DFT results

1. K$_2$Rh$_2$Se$_3$S (space group No. 8): PBEsol+DMFT theoretical band-gap energy 1.17 eV
2. Hf$_4$AuS$_8$ (hafnium gold sulfide) (space group No. 119), V$_{S}$[0] defect (4-fold site), relative to the pure elements, supercell of 26 atoms: r2SCAN+rVV10 (remark: doubtful: it includes the strain energy of another functional's geometry) formation energy E$_f$ 1.96 eV
3. GeSi$_5$ (space group No. 11): r2SCAN+rVV10 theoretical direct gap E$_g$,dir 0.850 eV
4. Mg$_6$MnGa$_2$ intermetallic (space group No. 189): DFT (PBEsol) (remark: not the ground state) lowest optical phonon frequency at Γ (imaginary shown as negative) 49.48 cm⁻¹
5. Pt$_5$NiGe$_4$ (platinum nickel germanide) (space group No. 38), (010) surface plane, d$_{slab}$ = 5.2 Å: r2SCAN meta-GGA γ$_{surf}$ 1.26 J m-2
6. AlGaTe$_5$ (aluminum gallium telluride) (space group No. 36): SCAN (remark: doubtful: it includes the strain energy of another functional's geometry) E$_{form}$ -0.31 eV per atom
7. ScSbSe$_2$Te (space group No. 1), V$_{Sc}$[0] defect (next to 6 Se), relative to the pure elements, supercell of 30 atoms: rVV10 formation energy E$_f$ 5.14 eV
8. In3Al2GaSb6 (space group P31m): DFT (PBEsol) cell volume per atom 31.7 Å³/atom
9. TiTa$_2$NbC$_4$ (titanium tantalum niobium carbide) (space group No. 99), (110) surface plane, d$_{slab}$ = 11.0 Å: DFT (PBEsol) theoretical band-gap energy 0.00 eV
10. Mg$_2$HfCu$_9$ intermetallic (space group No. 166), Pt$_{Cu}$ defect (site 1 of 3), 1 of 36 replaced: DFT (PBEsol) a 4.845 Å, lattice parameter c 24.10 Å, mean dopant–neighbour distance over the 6 closest atoms 2.521 Å, change in cell volume per atom 0.793 %
11. ScHfAg$_4$ intermetallic (space group No. 123), (110) surface plane, d$_{slab}$ = 9.9 Å: r2SCAN meta-GGA vacuum work function 4.33 eV
12. Ba$_3$Al$_5$ intermetallic (space group No. 194), V$_{Al}$[0] defect (10-fold site), supercell of 32 atoms, under aluminum-rich conditions: MACE-MPA-0 (machine-learned potential) formation energy E$_f$ 1.43 eV